First-principles data

an isolated pair of neutral Br atoms, lowest electronic state found, spin-unrestricted / scalar-relativistic r2SCAN / number of unpaired electrons (nα − nβ) at r = 0.3 Å 2 / number of unpaired electrons (nα − nβ) at r = 0.35 Å 2 / number of unpaired electrons (nα − nβ) at r = 0.45 Å 2 / number of unpaired electrons (nα − nβ) at r = 0.5 Å 2 / number of unpaired electrons (nα − nβ) at r = 0.6 Å 4 / number of unpaired electrons (nα − nβ) at r = 0.7 Å 0.00